According to DFT-HSE06, rhombohedral Ru$_{8}$PbB$_{9}$ [No. 160] (far pair) (remark: doubtful: it includes the strain energy of another functional's geometry) has an E$_{int}$ of the pair (< 0 for attraction) of -0.433 eV.
According to DFT-r2SCAN, a neutral Ba vacancy (V$_\text{Ba}$) in monoclinic BaScAsO$_{5}$ [No. 15] (32-atom cell) has a cell spin magnetic moment of 2 Bohr magnetons and a maximum site-projected spin moment of 0.732 Bohr magnetons.
At the DFT-HSE06 level, the (11-20) surface of InAl4N2P3 [R3m] (5.5 Å film) shows a surface formation energy of 0.9 J/m².
At the DFT-HSE06 level, Cu at the Pt position (Cu$_\text{Pt}$) in cubic PtGaGe [No. 216] (1 in 8) shows an energy of substitution of 1.8 eV.
At the DFT-PBEsol level, monoclinic Ag$_{2}$In$_{2}$GeO$_{6}$ [No. 12] shows a calculated bandgap of 0.5 eV.
At the DFT-PBEsol level, the (10-10) hexagonal LaIr surface [No. 194] (7.7 Å film) shows a surface formation energy of 1.0 J/m².
At the DFT-r2SCAN level, Ru2Pt3 [R-3m] shows a DOS within ~0.2 eV of E$_{F}$ of 1.003 states/eV per atom.
At the DFT-r2SCAN level, monoclinic OsRh$_{4}$ [No. 12] shows a compression modulus of 307 GPa.
According to optB86b-vdW, tetragonal LaV$_{2}$Si$_{2}$C [No. 123] has a DOS within ~0.4 eV of E$_{F}$ of 0.648 states/eV per atom.
According to r2SCAN+rVV10, the (11-20) rhombohedral RuNi$_{2}$Cu surface [No. 160] (7.7 Å film) (remark: doubtful) has a magnetic moment of 0.6 μ_B/atom.
According to DFT (LDA), hexagonal CoNi$_{13}$Ge$_{2}$ [No. 187] has a DOS within ~0.4 eV of E$_{F}$ of 1.377 states/eV per atom, a spin polarization near the Fermi level of -35.04 % and a maximum site-projected spin moment of 1.690 Bohr magnetons.
At the DD-RSH-CAM level, monoclinic Sr$_{2}$VN$_{3}$ [No. 15] shows a calculated widest band gap in the vicinity of the Fermi level of 3.120 eV and a calculated electronic gap between occupied and empty levels of 3.120 eV.
At the SevenNet-l3i5+D3(BJ) (machine-learned potential) level, RbNaLiAsCl6 [R3] shows a transverse elastic wave velocity in the polycrystal of 1.433 km/s and a Debye temperature from elastic wave velocities of 157.5 K.
According to vdW-DF-cx, the (1 0 0) orthorhombic Ti$_{5}$Si surface [No. 65] (7.8 Å film) has a work function Φ of 3.3 eV.
At the DFT-r2SCAN level, a neutral H interstitial defect (H$_\text{i}$) in cubic perovskite KCuF$_{3}$ (40-atom cell, from the pure elements) shows a ΔE$_{f}$ of 2.7 eV.
At the rVV10 level, neutral Al on the Ni site (Al$_\text{Ni}$) in tetragonal NiCu$_{2}$Al [No. 119] (32-atom cell, from the pure elements) (remark: doubtful: it includes the strain energy of another functional's geometry) shows a ΔE$_{f}$ of 0.7 eV.
According to optB86b-vdW, Ba2RhNi2 [R-3m] has a DOS within ~0.2 eV of E$_{F}$ of 0.802 states/eV per atom.
According to DFT-r2SCAN, hexagonal IrCo$_{2}$Ni [No. 187] has a magnetic moment of 1.3 μ_B/atom.
At the HISS level, RbNpCuS3 [Cmcm] shows a maximum site-projected spin moment of 2.900 Bohr magnetons.
According to TASK, the (1 1 0) cubic Mg$_{3}$Gd surface [No. 225] (7.7 Å film) (remark: not the ground state) has a calculated bandgap of 0.0 eV.
At the mBEEF level, Ge at the Sb position (Ge$_\text{Sb}$) in cubic AuSnSb [No. 216] (1 in 8) shows a DOS within ~0.4 eV of E$_{F}$ of 0.395 states/eV per atom.
At the MACE-MPA-0+D3(BJ) (machine-learned potential) level, cubic GaB$_{3}$N$_{4}$ [No. 215] shows a speed of sound (longitudinal, polycrystalline) of 11.15 km/s, a transverse elastic wave velocity in the polycrystal of 6.589 km/s and a Debye temperature from elastic wave velocities of 1133 K.
At the HISS level, the (1 0 0) tetragonal BaAg$_{4}$Sb$_{2}$ surface [No. 136] (12.7 Å film) (remark: doubtful: it includes the strain energy of another functional's geometry) shows a surface formation energy of 0.6 J/m².
According to DFT-r2SCAN, a neutral Ti vacancy (V$_\text{Ti}$) (site 2 of 3) in tetragonal Ti$_{5}$Ru$_{4}$Pd [No. 123] (40-atom cell) has an average outward displacement of the defect's nearest neighbors of 0.013 Å and a maximum host-atom displacement of 0.156 Å.
At the DFT (LDA) level, FeIn2Se4 [I-42m] shows a magnetic moment of 0.6 μ_B/atom.
According to AM05, Sb at the Se position (Sb$_\text{Se}$) (site 1 of 2) in monoclinic Li$_{2}$BaSiSSe$_{3}$ [No. 8] (1 in 12) has a calculated widest band gap in the vicinity of the Fermi level of 1.223 eV and a calculated electronic gap between occupied and empty levels of 0.104 eV.
According to DFT-r2SCAN, Hf at the Ti position (Hf$_\text{Ti}$) (next to 4 Pt, 4 Ti and 4 Zn) in orthorhombic Ti$_{3}$Pt$_{2}$Zn [No. 51] (1 in 12) (remark: doubtful: it includes the strain energy of another functional's geometry) has an energy of substitution of 0.2 eV.
At the PET-MAD-S 1.6 (machine-learned potential) level, a neutral Sc vacancy (V$_\text{Sc}$) in tetragonal Mg$_{7}$Sc [No. 139] (72-atom cell, Mg-rich) shows a ΔE$_{f}$ of 1.1 eV.
According to DFT (LDA), Ti substituting for Ta (site 1 of 2) in 1T'-TaTe2 [C2/m] (1 in 9) (remark: doubtful: it includes the strain energy of another functional's geometry) has an energy of substitution of -0.7 eV.
According to DFT-PBEsol, Si at the C position (Si$_\text{C}$) (next to 3 Hf, 1 Nb and 2 Ta) in monoclinic Hf$_{3}$Ta$_{4}$NbC$_{8}$ [No. 10] (1 in 16) has an energy of substitution of 3.7 eV.
At the DFT-r2SCAN level, the (010) surface of Fe2Hf3Si4 [C2/m] (7.8 Å film) (remark: doubtful: the reference from which the result counts may be unsound) shows a surface formation energy of 2.0 J/m².
According to DFT-HSE06, the (11-20) surface of O3-NaCoO2 [R-3m] (5.8 Å film) has a calculated bandgap of 3.0 eV.